First-principles data

monoclinic C$_{4}$H$_{13}$Cl$_{2}$N$_{5}$O$_{2}$ in C2/c by r2SCAN+rVV10 → field gradient Vzz (O) -12.7 ×10²¹ V/m², field gradient's asymmetry (O) 0.89, quadrupole coupling size (O) 7.88 MHz, highest NQR line (O) 2.12 MHz, field gradient Vzz (Cl) -1.27 ×10²¹ V/m², field gradient's asymmetry (Cl) 0.65